First-principles data

TaNb5N6 (P-62m) by DFT (PBEsol) -> formation enthalpy -1.31 eV atom⁻¹